In3 Sc12 Zn1 (space group P4/mmm), Pb$_{In}$ center (site 2 of 2), 1 in 6 by PBEsol → DOS within ~0.4 eV of E$_{F}$ 1.423 states/eV per atom
Se1 Ta2 (space group P4/nmm) by rMS-RPBEl → DOS within ~0.4 eV of E$_{F}$ 0.579 states/eV per atom
Pt3 Sn4 U3 (space group I$\bar{4}$3d) by TASK (remark: not the ground state) → DOS within ~0.4 eV of E$_{F}$ 1.414 states/eV per atom, electron spin polarization in an energy window around E$_{F}$ 41.44 %, maximum local spin moment 2.369 μB
Hf5C3Sn2 (space group P-1) by HSE06 → DOS within ~0.4 eV of E$_{F}$ 0.226 states/eV per atom